Calculated properties

Formula; System; Theory; Newly formed Ga–N bond distance in the final state [Å]; Newly formed H–O bond distance in the final state [Å]
α-cristobalite SiO2(101) with a single-silanol density of 4.9 nm⁻²; "reaction O-GaEt2* + N2H4 → O-GaEt(NHNH2)* + C2H6 (co-reactant's ligand exchange; following O-H* + GaEt3 → O-GaEt2* + C2H6; the grafted Ga is bonded to one O and one OH of the surface), in-plane supercell area of 1.63 nm²"; r²SCAN+rVV10; 1.92; 1.07